Simulation summary

rhombohedral SnGeTe2 [R3m, rhombohedral], temperature: 600, bands: hse06, carriers: electrons, doping: 19 | phonons at Γ and the response to a field (r²SCAN) | static permittivity, as AMSET was given it: 96.1 | polar phonon's effective energy: 17 meV
monoclinic Be2Mn2Al3Rh5Se16 [P2, monoclinic] | HSE06 | theoretical least direct gap: 1.46 eV
cubic InZr3Se4 [Pm-3m, cubic] | PBEsol | theoretical band gap: 0.00 eV
orthorhombic BeGeP2 [Pna2_1, orthorhombic] | Boltzmann equation in r²SCAN | share of the lattice thermal conductivity that is tunnelling between modes at 300 K by the Boltzmann equation in r2SCAN: 0.23 % | ratio of the best direction's lattice thermal conductivity to the worst's at 300 K by the Boltzmann equation in r2SCAN: 1.01 | lattice thermal conductivity in its worst direction at 300 K by the Boltzmann equation in r2SCAN: 52.95 W/(m K) | mean width of the phonons, as a share of their frequency, at 300 K by the Boltzmann equation in r2SCAN: 0.23 % | mean lattice thermal conductivity in r2SCAN at 300 K: 53.2 W/(m K)